N1 Nb2 (space group P-31m, No. 162), gallium interstitial by PBEsol on r²SCAN geometries (remark: not checked against measurements; it pushes an atom of N off its site) → solution energy (against bulk Ga) 4.46 eV
Co atom inserted into amorphous Y2O3, charge state q = -1, electron chemical potential at midgap, average over the cells' most stable sites by PBEsol on r²SCAN geometries (remark: not checked against measurements; a learned potential made the glass; charge or spin leaves the guest in some cells; an electronic state is unsure; the glass settled further in some cells) → solution energy (against bulk Co) 3.71 eV, solution energy (against a free Co atom) -2.11 eV
Ga atom inserted into amorphous HfO2, total cell charge 0, mean over cells of the lowest-energy site by PBEsol on r²SCAN geometries (remark: not checked against measurements; a learned potential made the glass; charge or spin leaves the guest in some cells; the glass settled further in some cells; this method may prefer other sites) → solution energy (against bulk Ga) 1.94 eV, solution energy (against a free Ga atom) -1.13 eV
Al1 Rh1 (space group Pm-3m, No. 221), gold-on-aluminum substitution, chemical-potential range limited by precipitation of the pure elements or by vacancies forming spontaneously, without other compounds as competing phases by RPBE on r²SCAN geometries (remark: not checked against measurements) → solution energy (Rh-rich, Au from bulk Au) 0.37 eV, solution energy (Al-rich, Au from bulk Au) 1.96 eV
Ni3Si (space group Pm-3m), interstitial Pd by r2SCAN (remark: not checked against measurements; it pushes an atom of Ni off its site) → solution energy (against bulk Pd) 3.94 eV
Ni atom inserted into amorphous Nb2O5, charge state q = +3, electron chemical potential at midgap, average over the cells' most stable sites by PBEsol on r²SCAN geometries (remark: not checked against measurements; a learned potential made the glass) → solution energy (against bulk Ni) -0.30 eV, solution energy (against a free Ni atom) -5.76 eV
interstitial Ag impurity in hydrogenated silicon carbonitride dielectric (amorphous SiCN:H, [H] = 39 at.%), charge state q = +1, electron chemical potential at midgap, average over the cells' most stable sites by r2SCAN (remark: not checked against measurements; the glass is a bond-switching model; the glass settled further in some cells) → solution energy (against bulk Ag) 2.21 eV, solution energy (against a free Ag atom) -0.66 eV
Sb atom inserted into amorphous La2O3, charge state q = +2, electron chemical potential at midgap, average over the cells' most stable sites by PBEsol on r²SCAN geometries (remark: not checked against measurements; a learned potential made the glass; the glass settled further in some cells; this method may prefer other sites) → solution energy (against bulk Sb) 0.09 eV, solution energy (against a free Sb atom) -3.00 eV
TiN (space group Fm-3m), Rh on Ti's site, rich limits set by the pure elements or spontaneous vacancies, ignoring other compounds by r2SCAN (remark: not checked against measurements) → solution energy (Ti-rich, Rh from bulk Rh) 4.84 eV, solution energy (N-rich, Rh from bulk Rh) 2.62 eV
WSi2 (space group I4/mmm), interstitial Ga by optB86b-vdW on r²SCAN geometries (remark: not checked against measurements; may not be converged with the cell's size; a lower, disordered structure isn't counted; it pushes an atom of Si off its site) → solution energy (against bulk Ga) 6.14 eV
N1 W1 (space group Pm-3m, No. 221), V_N–S complex, S adjacent to 4 W and 8 N, including the cost of creating the N vacancy, relative to gas-phase S2 and pure nitrogen by PBEsol on rescaled r²SCAN geometries (remark: not checked against measurements) → solution energy (without zero-point energy) 1.76 eV, solution energy (with zero-point energy from r2SCAN) 1.81 eV
N1 Ta2 (space group P-31m, No. 162), bromine interstitial, most stable site, Br next to 6 Ta and 3 N, host Ta/N displaced off the lattice sites, Br taken from HBr with release of H2 by RPBE on rescaled r²SCAN geometries (remark: not checked against measurements; the lowest interstitial has a host atom off its site, which may take a high barrier to reach; in the undisturbed crystal it would dissolve less, bind to vacancies more strongly and perhaps move faster; the small cell strains the interstitial, raising its energy) → solution energy (without zero-point energy) 8.33 eV, solution energy (with zero-point energy from r2SCAN) 8.35 eV
Ni2Al3 (space group P-3m1), Na on Ni's site, rich limits set by the pure elements or spontaneous vacancies, ignoring other compounds by r2SCAN (remark: not checked against measurements) → solution energy (Ni-rich, Na from bulk Na) 4.21 eV, solution energy (Al-rich, Na from bulk Na) 2.61 eV
extra Ag atom in OSG (SiCOH) with a methyl group on every Si, total cell charge 0, mean over cells of the lowest-energy site by DD-PBE0 on r²SCAN geometries (remark: not checked against measurements; the glass is a bond-switching model) → solution energy (against a free Ag atom) 0.14 eV
Si3 Ti5 (space group P63/mcm, No. 193), beryllium interstitial by r2SCAN (remark: not checked against measurements) → solution energy (against bulk Be) 0.84 eV
W (space group Pm-3n, No. 223), substitutional chromium, most favorable crystallographically distinct site by optB86b-vdW on r²SCAN geometries (remark: not checked against measurements) → solution energy (against bulk Cr) 0.29 eV
NbB2 (space group P6/mmm), Ni on Nb's site by optB86b-vdW on r²SCAN geometries (remark: not checked against measurements) → solution energy (against bulk Ni and bulk Nb) 1.93 eV
Al3 Nb1 (space group I4/mmm, No. 139), V_Al–B complex, lowest-energy Al site, B coordinated by 4 Nb and 8 Al, vacancy formation energy included, B from B2H6 releasing H2, Al referenced to the pure element by r²SCAN+rVV10 on rescaled r²SCAN geometries (remark: not checked against measurements) → solution energy (without zero-point energy) 1.96 eV, solution energy (with zero-point energy from r2SCAN) 1.56 eV
Mo1 Si2 (space group I4/mmm, No. 139), manganese-on-silicon substitution by PBEsol on r²SCAN geometries (remark: not checked against measurements; may not be converged with the cell's size) → solution energy (against bulk Mn and bulk Si) 2.08 eV
TiSi (space group Pnma), interstitial I, most stable site, I taken from HI with release of H2 by r²SCAN+rVV10 on rescaled r²SCAN geometries (remark: not checked against measurements; the lowest interstitial has a host atom off its site, which may take a high barrier to reach; in the undisturbed crystal it would dissolve less, bind to vacancies much more strongly and perhaps move faster; the small cell strains the interstitial, raising its energy) → solution energy (without zero-point energy) 8.13 eV, solution energy (with zero-point energy from r2SCAN) 8.15 eV
interstitial Pd impurity in hydrogenated silicon carbonitride dielectric (amorphous SiCN:H, [H] = 39 at.%), charge state q = -1, electron chemical potential at midgap, average over the cells' most stable sites by r²SCAN+rVV10 on r²SCAN geometries (remark: not checked against measurements; the glass is a bond-switching model) → solution energy (against bulk Pd) 2.08 eV, solution energy (against a free Pd atom) -2.36 eV
Mo3 Si1 (space group Pm-3n, No. 223), niobium-on-molybdenum substitution, chemical-potential range limited by precipitation of the pure elements or by vacancies forming spontaneously, without other compounds as competing phases by optB86b-vdW on r²SCAN geometries (remark: not checked against measurements) → solution energy (Mo-rich, Nb from bulk Nb) -0.35 eV, solution energy (Si-rich, Nb from bulk Nb) -0.75 eV
Ni1 Si1 (space group Pnma, No. 62), antimony-on-nickel substitution by optB86b-vdW on r²SCAN geometries (remark: not checked against measurements) → solution energy (against bulk Sb and bulk Ni) 4.94 eV
C1 N1 Ti2 (space group I41/amd, No. 141), tin-on-carbon substitution, atomically ordered alloy by r2SCAN (remark: not checked against measurements) → solution energy (against bulk Sn and diamond) 9.07 eV